Simulation summary

At the r2SCAN+rVV10 level, the reaction Al* + 3 F* + 2 CH3SH(g) → Al vacancy + AlF(SCH3)2(g) + 2 HF(g) at a top Al atom (originally bonded to 5 F) on fivefold-coordinated site on the α-AlF$_3$ (01-12) surface (simulation cell with a 1.92 nm² cross-section parallel to the surface) (remark: this method missed its lab check on which materials etch) shows a ΔE$_{overall}$ per atom removed of 7.18 eV.